Simulation summary

Compound & Symmetry & Case & Method & Remark & Result & observed \\
\hline
NiF2 (nickel difluoride) & P42/mnm, #136 & on the lattice of VF2 & DFT-PBEsol & - & largest atomic spin magnetic moment 1.724 Bohr magnetons & unstrained NiF2 (tetragonal, P42/mnm): ordered moment = 2 μB (for Ni, 23 K) \\
As2S3 & C2/m & - & r2SCAN+D3(BJ) & without LO-TO splitting & highest phonon wavenumber at q = 0 (without LO–TO splitting) 357 cm⁻¹ & - \\